* β-Si3N4(0001) with 6.0 NH2 and 6.0 NH per nm², reaction N-SiH2Cl* + N → N-SiHCl* + NH (hydrogen abstraction by a radical; following N-H* + SiH2Cl2 → N-SiH2Cl* + HCl; the grafted Si is bonded to one NH of the surface), 1.50 nm² cell: r²SCAN+rVV10 (remark: charges from the smooth valence density) Bader charge of the reacting Si atom at the transition state 2.38 e, Bader charge of the reacting H atom at the transition state -0.06 e, Bader charge of the reacting N atom at the transition state -0.26 e
* α-Al2O3 [R-3c], Nb on Al's site, charge -1, spin 3/2, about C3 symmetry: r²SCAN on HSE06 geometries net spin on all the Al atoms 0.11 electrons, net spin on all the Nb atoms 2.18 electrons, net spin on all the O atoms 0.71 electrons